{"formula": "amorphous ternary oxide containing indium and zinc in a mole ratio of 5 to 1", "case": "In atom (bonded to 6 O; 3.39 Å from the defect) at interstitial H (charge -1; as H on metal; nearest metals In at 1.9 Å, In at 2.0 Å, In at 2.9 Å, In at 3.1 Å and In at 3.3 Å)", "xc": "r2SCAN", "remark": "not checked against measurements; a learned potential made the glass; usually not the lowest form at this charge; includes a lasting rearrangement of the glass; without the cell's charged background, about 0.2 eV higher per unit of positive charge; with the core hole its sign may differ", "In 1s binding energy shift in the initial-state approximation, relative to the In mean in the pristine film [eV]": -0.15, "In 1s binding energy shift in the initial-state approximation, relative to the same atom without the defect [eV]": 0.10}
{"formula": "amorphous ternary oxide containing indium and zinc in a mole ratio of 2 to 1", "case": "In atom (bonded to 5 O; 2.69 Å from the defect) at interstitial H (charge -1; as a hydroxyl; nearest metals In at 2.4 Å, In at 2.7 Å, In at 2.7 Å, In at 3.3 Å and In at 3.4 Å)", "xc": "r2SCAN", "remark": "not checked against measurements; a learned potential made the glass; it may ionize in a larger cell; metals trap two of the electrons, and in HSE06 such forms are almost never as stable as charge +1; without the cell's charged background, about 0.2 eV higher per unit of positive charge; with the core hole its sign may differ", "In 1s binding energy shift in the initial-state approximation, relative to the In mean in the pristine film [eV]": 0.16, "In 1s binding energy shift in the initial-state approximation, relative to the same atom without the defect [eV]": 0.44}
{"formula": "a-In–Ga–Zn–O with cation ratio In:Ga:Zn = 5:1:6", "case": "In atom (with a share of the trapped electrons; neighbours O at 2.17, 2.17, 2.18 and 2.48 Å; nearest metal Zn at 2.59 Å; 2.36 Å from the defect) at an O vacancy holding one H (charge -1; as H on metal; the missing O was bonded to 2 In and 2 Zn; nearest metals Zn at 2.0 Å, In at 2.0 Å, Zn at 2.2 Å, In at 2.4 Å and Zn at 3.1 Å)", "xc": "r2SCAN", "remark": "not checked against measurements; a learned potential made the glass; it may ionize in a larger cell; metals trap two of the electrons, and in HSE06 such forms are almost never as stable as charge +1; without the cell's charged background, about 0.2 eV higher per unit of positive charge; with the core hole its sign may differ", "In 1s binding energy shift in the initial-state approximation, relative to the In mean in the pristine film [eV]": 0.00, "In 1s binding energy shift in the initial-state approximation, relative to the same atom without the defect [eV]": 0.00}
{"formula": "In2O3 (amorphous)", "case": "In atom (bonded to 6 O; 2.57 Å from the defect) at an O vacancy (charge +2; the missing O was bonded to 4 In; nearest metals In at 2.1 Å, In at 2.3 Å, In at 2.6 Å, In at 2.7 Å and In at 3.3 Å)", "xc": "r2SCAN", "remark": "not checked against measurements; a learned potential made the glass; without the cell's charged background, about 0.2 eV higher per unit of positive charge; with the core hole its sign may differ", "In 1s binding energy shift in the initial-state approximation, relative to the In mean in the pristine film [eV]": 0.27, "In 1s binding energy shift in the initial-state approximation, relative to the same atom without the defect [eV]": 0.48}
{"formula": "amorphous InGaZnO4", "case": "In atom (bonded to 5 O and 1 H; to 6 O without the defect; 2.25 Å from the defect) at an O vacancy with one H 3.4 Å away (charge -1; as H on metal; the missing O was bonded to 3 In and 1 Ga; the metals nearest to the vacant site are Ga at 1.5 Å, Zn at 1.9 Å, Ga at 2.2 Å, Zn at 3.2 Å and Ga at 3.3 Å)", "xc": "r2SCAN", "remark": "not checked against measurements; a learned potential made the glass; metals trap two of the electrons, and in HSE06 such forms are almost never as stable as charge +1; without the cell's charged background, about 0.2 eV higher per unit of positive charge; with the core hole its sign may differ", "In 1s binding energy shift in the initial-state approximation, relative to the In mean in the pristine film [eV]": 0.25, "In 1s binding energy shift in the initial-state approximation, relative to the same atom without the defect [eV]": 0.37}
{"formula": "a-In–Ga–Zn–O with cation ratio In:Ga:Zn = 3:2:1", "case": "In atom (neighbours O at 2.13, 2.13, 2.14, 2.16, 2.17 and 2.35 Å; nearest metal Ga at 2.98 Å; 2.5 Å from the defect) at interstitial H (charge +1; as a hydroxyl; nearest metals In at 2.5 Å, In at 2.5 Å, In at 2.6 Å, In at 3.1 Å and Ga at 3.3 Å)", "xc": "r2SCAN", "remark": "not checked against measurements; a learned potential made the glass; without the cell's charged background, about 0.2 eV higher per unit of positive charge; with the core hole its sign may differ", "In 1s binding energy shift in the initial-state approximation, relative to the In mean in the pristine film [eV]": -0.09, "In 1s binding energy shift in the initial-state approximation, relative to the same atom without the defect [eV]": 0.33}
{"formula": "amorphous In-Ga-Zn oxide (In:Ga:Zn = 2:3:1)", "case": "In atom (bonded to 5 O; 3.90 Å from the defect) at an O vacancy with one H 2.5 Å away (charge -1; as H on metal; the missing O was bonded to 2 Ga and 1 Zn; the metals nearest to the vacant site are Ga at 1.4 Å, Zn at 1.6 Å, Ga at 2.9 Å, Ga at 3.4 Å and Zn at 3.4 Å)", "xc": "r2SCAN", "remark": "not checked against measurements; a learned potential made the glass; metals trap two of the electrons, and in HSE06 such forms are almost never as stable as charge +1; without the cell's charged background, about 0.2 eV higher per unit of positive charge; with the core hole its sign may differ", "In 1s binding energy shift in the initial-state approximation, relative to the In mean in the pristine film [eV]": -0.10, "In 1s binding energy shift in the initial-state approximation, relative to the same atom without the defect [eV]": -0.01}
{"formula": "amorphous ternary oxide containing indium and gallium in a mole ratio of 1 to 5", "case": "In atom (bonded to 5 O; 2.61 Å from the defect) at an O vacancy holding two H (charge +2; as one H on metal and a hydroxyl; the missing O was bonded to 3 Ga; nearest metals Ga at 1.9 Å, Ga at 1.9 Å, Ga at 3.1 Å, Ga at 3.8 Å and Ga at 3.9 Å)", "xc": "r2SCAN", "remark": "not checked against measurements; a learned potential made the glass; without the cell's charged background, about 0.2 eV higher per unit of positive charge; with the core hole its sign may differ", "In 1s binding energy shift in the initial-state approximation, relative to the In mean in the pristine film [eV]": 0.71, "In 1s binding energy shift in the initial-state approximation, relative to the same atom without the defect [eV]": 0.24}